DFT-r2SCAN gives In substituting for Zn in Ag6ZnSi [Pmm2] (1 in 4) a DOS near E_F (about ±0.4 eV) of 0.261 states/eV per atom.
WC gives a (001)-oriented film of FeCo₂ (approximately 8 Å in thickness, {0001}-oriented with respect to the parent hexagonal axes) a net magnetization of 1.93 Bohr magnetons per atom.
DFT-PBE predicts that the (0001) hcp manganese surface [No. 194] (slab thickness = 8.0 Å) (remark: doubtful) has a γ_surf of 2.63 J/m².
PBE+D3(BJ) gives a freestanding sheet of hexagonal WS₂ (tungsten disulfide) [No. 194] (number of layers: 1) a mean distance to the closest neighbouring atom of 2.411 Å, a height difference Δz between the highest and lowest atoms of 3.153 Å and a length of lattice vector a of 3.159 Å.
PBE+D3 gives a freestanding sheet of α-bismuth(III) selenide (number of layers: 1) (remark: doubtful: it includes the strain energy of another functional's geometry) an enthalpy of formation of -0.33 eV atom⁻¹.
DFT-HSE06 predicts that a neutral W-on-Se antisite (site 2 of 3) in WMoSSe3 [P3m1] (24-atom cell) has a calculated energy of the lowest unoccupied state relative to the highest occupied state of 0.322 eV, a net spin magnetization integrated over the cell of 2 μ_B and a maximum spin magnetic moment on a single atom of 1.455 μ_B.
DFT (LDA) gives N_S in zinc-blende ZnS (1 out of 16) (remark: doubtful) a substitutional energy of 2.66 eV.
DFT-PBE gives tetragonal ordered TlIn₀.₅Ga₀.₅Se₂ [No. 121] (remark: doubtful: it includes the strain energy of another functional's geometry) a TlInSe₂–TlGaSe₂ mixing energy (I4/mcm endmembers as reference) of 0.225 meV per atom.